PBEsol run on fluorine incorporated interstitially at the coincidence phase boundary between Si-terminated, (111)-oriented CoSi2 and (0001)-oriented titanium, one solute atom per 0.86 nm², matched at 7:12 surface cells, rotated by 10.9°, Ti strained by -2.2% and -2.2% (remark: not checked against measurements; an idealized interface, with no sites tried inside the Ti; the partner has distorted; it has slipped into the other material's first layer; the interface was relaxed in a higher electronic state) finished: segregation energy from its most stable form, which pushes one Co off its site into an interstice, in bulk CoSi2 (negative if bound) (most stable site) = -3.12 eV
PBEsol run on interstitial N at the coincidence interface of Si-terminated CoSi2(111) with Ta-terminated WC-type TaN(0001), one solute atom per 0.86 nm², matched at 7:12 surface cells, rotated by 10.9°, TaN strained by -2.2% and -2.2% (remark: not checked against measurements; an idealized interface, with no sites tried inside the TaN) finished: segregation energy from its most stable form, which pushes one Co off its site into an interstice, in bulk CoSi2 (negative if bound) (most stable site) = -2.18 eV